| crystal | case | method | remark | result |
|---|---|---|---|---|
| polycrystalline fcc Ir interconnect line with no liner | aspect ratio 2, 295 K, diffuse walls, grain length = line width | PBEsol + a Boltzmann-Landauer line model | not checked against measurements; some of the line model's inputs missed their lab checks | R/L at 8 nm trench width 1170 Ω/μm; R/L at 10 nm trench width 640 Ω/μm; R/L at 15 nm trench width 220 Ω/μm; R/L at 20 nm trench width 106 Ω/μm; R/L at 50 nm trench width 11.8 Ω/μm |
| a polycrystalline MnP-type NiSi interconnect line with no liner | trench twice as deep as wide, 295 K, diffuse walls, grains as long as the conductor is wide | PBEsol + a Boltzmann-Landauer line model | not checked against measurements; some of the line model's inputs missed their lab checks; the grain boundaries' resistance may not be converged; the grain boundaries' resistance may depend on the cell | R/L at 8 nm trench width 3600 Ω/μm; R/L at 10 nm trench width 1930 Ω/μm; R/L at 15 nm trench width 633 Ω/μm; R/L at 20 nm trench width 293 Ω/μm; R/L at 50 nm trench width 28.9 Ω/μm |
| polycrystalline CsCl-type IrAl interconnect line with 0.5 nm of nonconducting liner | aspect ratio 2, 295 K, diffuse walls, grain length = line width | r²SCAN + a Boltzmann-Landauer line model | not checked against measurements; some of the line model's inputs missed their lab checks; the functionals differ widely on the bulk resistivity; the grain boundaries' resistance may not be converged | R/L at 8 nm trench width 13800 Ω/μm; R/L at 10 nm trench width 6740 Ω/μm; R/L at 15 nm trench width 1890 Ω/μm; R/L at 20 nm trench width 784 Ω/μm; R/L at 50 nm trench width 51.9 Ω/μm |
| polycrystalline CsCl-type RuAl interconnect line with 1 nm of nonconducting liner | trench twice as deep as wide, 295 K, diffuse walls, grain length a third of the conductor's width | LAK + a Boltzmann-Landauer line model | not checked against measurements; some of the line model's inputs missed their lab checks; the grain boundaries' resistance may not be converged; a grain boundary is taken without spin, though a magnetic state lies lower; another form of a grain boundary would change it | R/L at 12 nm trench width 2600 Ω/μm |
| polycrystalline θ-CuAl2 interconnect line with no liner | aspect ratio 2, 295 K, diffuse walls, grain length = line width | PBEsol + a Boltzmann-Landauer line model | not checked against measurements; some of the line model's inputs missed their lab checks; the grain boundaries' resistance may not be converged | R/L at 8 nm trench width 1760 Ω/μm; R/L at 10 nm trench width 949 Ω/μm; R/L at 15 nm trench width 317 Ω/μm; R/L at 20 nm trench width 149 Ω/μm; R/L at 50 nm trench width 15.4 Ω/μm |
| polycrystalline fcc Rh metallization line with a 0.5 nm insulating liner | aspect ratio 2, 295 K, diffuse walls, grain length = line width | LAK + a Boltzmann-Landauer line model | not checked against measurements; some of the line model's inputs missed their lab checks; the functionals differ widely on the bulk resistivity | R/L at 8 nm trench width 1380 Ω/μm; R/L at 10 nm trench width 737 Ω/μm; R/L at 15 nm trench width 251 Ω/μm; R/L at 20 nm trench width 122 Ω/μm; R/L at 50 nm trench width 14.6 Ω/μm |
| polycrystalline fcc Cu metallization line with a 1 nm insulating liner | trench twice as deep as wide, 295 K, diffuse walls, no grain boundaries | r²SCAN + a Boltzmann-Landauer line model | not checked against measurements; some of the line model's inputs missed their lab checks | R/L at 12 nm trench width 269 Ω/μm |
| polycrystalline L12 Al3Sc interconnect line with a 1 nm nonconducting liner | trench twice as deep as wide, 295 K, diffuse walls, no grain boundaries | LAK + a Boltzmann-Landauer line model | not checked against measurements; some of the line model's inputs missed their lab checks | R/L at 12 nm trench width 670 Ω/μm |